NiSi(001) [Pnma]/ScAlN2(010) [Pmc21] [wurtzite (10-10)] interface; r²SCAN+rVV10 with HSE06 band edges (remark: this method failed a lab check: a barrier's change between two metals on one substrate); Schottky barrier to the conduction band: 1.87 eV; Schottky barrier to the valence band: 2.34 eV
a-Ti0.7La0.3O1.85/GaN stack; r²SCAN with hybrid band edges (remark: a learned potential made the glass; this method failed a lab check: barrier for electrons); electron tunneling barrier: 1.02 eV
LaZn5(11-21) [P6/mmm]/SrCaSi(100) [Pnma] interface; r²SCAN+rVV10 with HSE06 band edges (remark: this method failed a lab check: a barrier's change between two metals on one substrate); Schottky barrier to the conduction band: 0.37 eV; Schottky barrier to the valence band: 0.47 eV
Pt(111) on a TiO2(001) (brookite type) substrate; r²SCAN+rVV10 with HSE06 band edges; Schottky barrier to the conduction band: 0.92 eV; vs experiment: Pt on TiO2 (rutile): Schottky barrier for electrons = 0 eV (n-type, in hydrogen atmosphere)